According to PBEsol (partly with r2SCAN force constants) + T-matrix and Boltzmann transport, Zr on Hf's site in monoclinic HfO2 in P21/c (neutral, 1e20 defects/cm³, averaged over directions) (remark: the same calculation in r2SCAN missed its lab check; the host's anharmonic force constants fit less well than usual) has a κ_lat(200 K) of 20.7 W m⁻¹ K⁻¹, a κ_lat(400 K) of 9.29 W m⁻¹ K⁻¹ and a κ_lat(600 K) of 6.21 W m⁻¹ K⁻¹.
According to r2SCAN+rVV10, anatase TiO2 with 6 Zr for Ti in 8 formula units (one quasi-random cell, stress-free, space group P-1) (remark: not checked against measurements) has an O contribution to the valence band maximum of 0.98, a Ti weight at the conduction band minimum (CBM) of 0.79 and a Zr weight at the conduction band minimum (CBM) of 0.18.
At the r2SCAN+rVV10 level, P42/nmc Hf0.5Zr0.5O2 containing 3.12% uncompensated V_O per O site (zero stress, one Hf16Zr16O62 special quasirandom structure (SQS)) (remark: not checked against measurements) shows a shortest lattice parameter of the pseudocubic cell of 5.059 Å, an intermediate pseudocubic lattice constant of 5.059 Å and a longest pseudocubic lattice constant of 5.178 Å.
At the rev-vdW-DF2 level, the band of the Si-Cl stretch of Cl bonded to Si (mixed with the motion of the slab's own bonds; one mode per cell) at the reacting site after the step O-H* + SiH2Cl2 → O-SiH2Cl* + HCl on hydroxylated α-Al2O3(0001) with a bridging OH density of 15.3 nm⁻² (simulation cell of 1.4 nm²) (remark: the product may have lower forms) shows a ⟨d⟩ of the stretching bonds of 2.107 Å.
At the PBE0-D3(BJ)//ωB97X-D3(BJ) level, the gas-phase dissociative ionization e⁻ + GeHEt3 → GeHEt2 + C2H5⁺ + 2 e⁻ (remark: not checked against measurements) shows an Eth (thermochemical, 0 K) of 11.27 eV.
At the PBEsol on r2SCAN geometries level, an Cu atom dissolved interstitially in amorphous SiO2 (q = +1, EF = Eg/2 above the VBM, average of the lowest-energy sites of all cells) (remark: not checked against measurements; a learned potential made the glass) shows a solution energy relative to bulk Cu of 2.17 eV and a solution energy relative to an isolated Cu atom of -1.90 eV.
According to r2SCAN+rVV10, one Xe atom in amorphous SiCN:H dielectric whose H atomic fraction is 39% (represented by Si36N22C28H54) (one cell's bottleneck, ring composition 13 Si, 10 C, 3 N, center 1.63 Å from the nearest unperturbed host atom, shortest guest–host distance 2.60 Å (Xe–H)) (remark: the glass is a bond-switching model) has a jump length across the barrier of 5.6 Å, a max. net displacement of a matrix atom in the diffusion jump of 0.3 Å, a single-hop migration barrier from the shallower site (coarser settings) of 1.37 eV and a hopping barrier for that one jump from its deeper minimum, using coarser settings of 1.70 eV.
According to transition-state theory on HSE06-D3(BJ)//r2SCAN+rVV10, the reaction O-H* + MoOF4 → O-MoF4(OH)* on amorphous Ta2O5 with 4.7 OH/nm² (A = 1.27 nm², P = 10 Pa) (remark: r2SCAN+rVV10 missed its lab check on sticking probabilities; a lower path may exist; a proton moves first, over the path's highest saddle; includes a surface proton's move; one patch of a glass that a learned potential made; other bonds change too; the product can fall back, so it assumes a further step that takes 1 s; the slab has a lower form) has a log₁₀ of the net reaction rate per surface site (s⁻¹) at 150 °C, side reactions ignored of -2.9, a log₁₀ of the net reaction rate per surface site (s⁻¹) at 250 °C, side reactions ignored of -2.2, a log₁₀ of the net reaction rate per surface site (s⁻¹) at 350 °C, side reactions ignored of -2.1 and a log₁₀ of the net reaction rate per surface site (s⁻¹) at 450 °C, side reactions ignored of -3.4.
According to harmonic transition-state theory on r2SCAN+rVV10//rev-vdW-DF2, the reaction CCHCH(O)CHCC* + O* → CCHCH(O)CCC* + OH* on Ru(10-11) (remark: the same calculation in rev-vdW-DF2 missed its lab check on barriers; the barrier may be too low, as DFT didn't follow the whole path) has a log10 of the forward reaction rate per site in s⁻¹ at unit coverages and 200 °C of -4.9, a log10 of the forward reaction rate per site in s⁻¹ at unit coverages and 300 °C of -1.7, a log10 of the forward reaction rate per site in s⁻¹ at unit coverages and 400 °C of 0.6 and a 300 °C reverse rate constant per site at unit coverages, log10(k/s⁻¹) of 5.1.
According to r2SCAN+rVV10//rev-vdW-DF2, the reaction AlH3I* → AlH3* + I* on Al-terminated Al3Ti(110) (remark: this method puts whole depositions too far uphill) has an energy of reaction with all species adsorbed separately of 0.03 eV.
According to HSE06, an O vacancy with 2 of its neighboring O swapped for 2 N, near the a-HfO2/a-In2O3 interface (0.0 Å deep in a-HfO2, measured from interface 1) (remark: one site in one model; the defect moves or rebonds away from this site; includes a wider rearrangement of the stack; an unsure charge correction; this method missed its lab check) has an E(+4/+3) − EV, with EV of amorphous In2O3 of 1.61 eV.
At the a mean-field microkinetic model on RPBE//rev-vdW-DF2 (worse than guessing on published processes) level, thermal atomic layer deposition of Ir on Ir(111) from IrH(PF3)4 and H2, with IrH(PF3)4 dosed first (doses: 10 Pa for 2 s then 100 Pa for 10 s, with 5 s purges) (remark: this model missed its lab check; no growth of Ir; that may be false, as this functional puts deposition too far uphill) shows a net per-cycle Ir growth at 100 °C of 0.00 atoms/nm², a net per-cycle Ir growth at 200 °C of 0.00 atoms/nm², a net per-cycle Ir growth at 300 °C of 0.00 atoms/nm² and a net per-cycle Ir growth at 400 °C of 0.00 atoms/nm².
According to HSE06, a Si atom (bonded to 1 O at 1.59 Å and 3 N at 1.67 to 1.93 Å; 0.0 Å from the defect's centre; 1.9 Å into the amorphous Si3N4 from the interface) at a Si dangling bond (backed by two N and one O) (charge +1; 1.9 Å into the amorphous Si3N4 from the interface) in a stack of SiO2/Si3N4 stack (remark: one small model of the interface) has an IAO-derived net atomic charge q(Si) in the ground state of 1.56 e.
According to LC-ωPBE-D3(BJ)/SMD//B3LYP-D4, the aqueous cleavage of the Si-N bond of SiF3-NHSiH3 (a cluster model of silicon nitride) by HF with HCl (3 further explicit waters, etchant at 1 mol/L, its parts already together, associative path) (remark: this method missed its lab check; ωB97M-V's Si-N barriers are far below those from measured etch rates) has an activation free energy at 25 °C (largest rise from the reactants or any earlier minimum) of 65.8 kJ/mol and a log10 k (Eyring, per bond, k in s⁻¹, 25 °C, 1 M preassociated etchant) of 1.3.
According to rev-vdW-DF2//r2SCAN+rVV10, the reaction SiH2(g) + Cl* → SiH2Cl* (insertion in a surface bond) at a surface Ge atom next to Si on Cl-covered Si(001)-2×1 (2.36 nm² cell) (remark: not checked against measurements; a structure isn't fully relaxed) has a reactant adsorption energy (negative if bound) of -1.83 eV and an E(product) − E(separated reactants) of -2.99 eV.
According to r2SCAN+rVV10, HCl adsorbed on an amorphous SiO2 surface with 2.1 –OTMS and 2.1 OH per nm² (non-dissociative adsorption, θ = 0.69 nm⁻²) (remark: one small patch, and a learned potential made the glass; the surface is metastable, as it has a lower form) has a d_min(H···O) for Cl-H···O hydrogen bonds donated by the adsorbate of 1.78 Å and a maximum change in Cl–H bond length upon adsorption of 0.032 Å.
At the r2SCAN+rVV10 level, HfO2 with the monoclinic P21/c structure, La acceptors on 12.5% of the cation sublattice, O-site vacancies (3.12%) providing charge compensation (in-plane lattice fixed to the polar phase's (001) plane at -2% biaxial strain, most stable orientation of this phase, one Hf28La4O62 special quasirandom structure) shows a CN_eff(La) of 6.4, an average length of bonds to La of 2.374 Å, a CN_eff(Hf) of 6.4, an average length of bonds to Hf of 2.104 Å, a CN_eff(O) of 3.2 and an average length of bonds to O of 2.116 Å.
According to r2SCAN+rVV10//rev-vdW-DF2, SiCl2I2 adsorbed on the Si-terminated C54 TiSi2(111) surface (remark: the same calculation in rev-vdW-DF2 missed its lab check) has a surface binding energy of the adsorbate, Eb (negative if bound) of -0.58 eV and a formation energy relative to HCl(g), SiH4(g), HI(g) and H2(g) of -3.57 eV.
At the PBE0-D3(BJ)//ωB97X-D3(BJ) level, the gas-phase bond fission of WOCl yielding WCl + O (remark: not checked against measurements) shows a BDE at 0 K of 7.34 eV.
At the ωB97M-V//ωB97X-D3(BJ) level, e + WO2(OH)2 → OH + WO2(OH)+ + 2e (dissociative ionization, gas phase) (remark: not checked against measurements) shows an Eth (thermochemical, 0 K) of 14.29 eV.
According to DD-PBE0 on r2SCAN geometries, an extra In atom in silicon-rich hydrogenated amorphous silicon nitride (SiN:H) with 13% H (charge +1, Fermi level at mid-gap, mean over cells' lowest sites) (remark: not checked against measurements; the glass is a bond-switching model) has a solution energy relative to an isolated In atom of -1.03 eV.
According to PBEsol, rutile TiO2 with 2 La for Ti and 1 W for Ti in 8 formula units (lowest arrangement found, stress-free, space group P1) (remark: not checked against measurements; the rutile cell is partly reconstructed) has a softest optical mode frequency at Γ (24 atoms per cell, LO-TO splitting not included) of 72 cm⁻¹ and a Gamma-point frequency of the top optical branch (24-atom cell, nonanalytic term omitted) of 875 cm⁻¹.
According to PBEsol, a single Ru adatom on the W_0.75Cr_0.25 top layer of W(110) (remark: the added element's arrangement is assumed) has a nearest W neighbor distance in the transition-state geometry of the most favorable hop of 2.33 Å, a height above the topmost atom of the clean surface at the saddle point of the lowest-barrier hop of 1.84 Å, a net atomic charge from Bader analysis at the saddle of the easiest hop of -0.51 e and an adatom spin moment magnitude (Hirshfeld) at the lowest-barrier hopping saddle point of 0.00 Bohr magnetons.
According to HSE06-D3(BJ)//r2SCAN+rVV10, the reaction H(g) + Cl* → HCl(g) (abstraction by a radical) at a surface Si atom on Cl-covered Si(001)-2×1 (2.36 nm² cell) (remark: not checked against measurements) has a reactant adsorption energy (negative if bound) of -0.02 eV, an energy of the separated products relative to the separated reactants of -0.33 eV, an E_rxn with the gaseous product still adsorbed, relative to the separated reactants of -0.54 eV and a desorption energy of the gaseous product of 0.21 eV.
According to ωB97M-V/C-PCM//B3LYP-D4, the aqueous cleavage of the Si-Si bond of Si(SiH3)F2-SiH3 (a cluster model of silicon) by HF with HCl (3 further explicit waters, etchant at 1 mol/L, its parts already together, associative path) (remark: this method missed its lab check; the change with temperature is unreliable) has a log10 k (Eyring, per bond, k in s⁻¹, 80 °C, 1 M preassociated etchant) of -7.8.
According to r2SCAN ΔSCF on r2SCAN+rVV10 geometries, a C atom (bonded to 3 H and C) of intact adsorbed BuSH on Mo(110) slab with a p(2×1) array of O adatoms in threefold-coordinated hollows (½ monolayer) (surface coverage 0.89 nm⁻²) (remark: not checked against measurements; at best metastable, as a reacted form is lower) has an initial-state part of the C 1s shift (relative to C bonded to 3 H and C in gaseous BuSH, after adding the adsorbate-free surface's work function) of 0.86 eV.
At the r2SCAN-D4//ωB97X-D3(BJ) level, the gas-phase dissociation Ir(thd)(CO)2 → Ir(CO)2 + thd (thd: 2,2,6,6-tetramethyl-3,5-heptanedionato) (remark: not checked against measurements) shows a BDE at 0 K of 4.80 eV.
At the HSE06 level, wurtzite GaN with B on 20.8% of the cation sites (stress-free, one quasi-random Ga38B10N48 cell, single domain) (remark: not checked against measurements) shows a piezoelectric stress constant e31 of -0.47 C m⁻², a piezoelectric stress constant e15 of -0.24 C m⁻² and a clamped-film piezoelectric coefficient e31,f of -0.52 C m⁻².
According to RPBE, a single Ru adatom on the Co_0.75Zr_0.25 top layer of Co(0001) (remark: the same calculation in r2SCAN+rVV10 missed its lab check on metal adatoms; the added element's arrangement is assumed) has a ΔE_ads from the free atom (negative = exothermic) of -4.997 eV.
According to ωB97X-D3(BJ), the gas-phase reaction Hf(CH3O)3Cp + HOSiH2OSiH2OH → Hf(OSiH2OSiH2OH)(CH3O)3 + CpH (second reactant: a molecular model of a pair of neighbouring silanols; surface modeled: silica) has a H-O Mayer bond order (longer reacting bond in the second reactant) of 0.93.
According to HSE06-D3(BJ)//r2SCAN+rVV10, the ligand transfer F* + SiHCl(CH3)2 → Cl* + SiHF(CH3)2, which hands Cl to the added Zr atom (originally bonded to 6 F) on β-ZrF4(100) carrying one extra ZrF4 formula unit (cell area 1.54 nm²) (remark: r2SCAN+rVV10 missed its lab check on barriers; a lower path may exist) has a barrier height measured from the adsorbed state of 0.71 eV, a transition-state energy relative to the separated reactants of 0.04 eV, a reverse activation energy from the adsorbed products of 0.97 eV and an overall energy barrier, desorption included (largest energy rise from any state to any later state) of 0.83 eV.
At the rev-vdW-DF2 level, the splitting of surface-bound Mo(OH)Cl into surface-bound Mo(OH) and one chlorine adatom on the (001) face of beta-Mo2N terminated by molybdenum and nitrogen (remark: this method missed its lab check) shows a forward activation barrier from the adsorbed reactant of 0.78 eV.